MgZnSSe (Pmm2, No. 25), biaxially strained by -1% in the (001) plane | HSE06 | mean atomic volume 22.7 A^3/atom